Computed values

When a surface Pd atom (bonded to 9 Pd, and to Hf of the adsorbate; level with the adsorbate-free surface's top heavy atom; one of 2 alike) beside intact adsorbed Hf(NMe2)4 on adsorbate-free Pd (111) facet (coverage = 0.95/nm2) is calculated with r²SCAN on r²SCAN+rVV10 geometries, the Bader charge of Pd (ground state) is -0.24 e and the Bader charge of Pd (with the core hole, counting its charge) is 0.00 e.
We ran r2SCAN meta-GGA on Pd interstitial in a-Si<sub>3</sub>N<sub>4</sub> (defect charge +1, energetically preferred site of each cell, arithmetic mean over cells) (remark: a learned potential made the glass; the guest binds to a flaw of the glass in some cells) and found that its Bader charge of Pd is 0.37 e and its net spin moment is 1 μB.